DFT results

* parallel bilayer of MoSi2N4 in AbBcBbA AbBcBbA stacking, layers pressed together at 4 GPa, registry given from bottom to top, anions as capital letters: rev-vdW-DF2 (remark: not checked against measurements) energy (enthalpy) relative to AbBcBbA BcCaCcB stacking 136.41 meV per unit cell, perpendicular distance between facing atomic planes of neighbouring layers 3.134 angstrom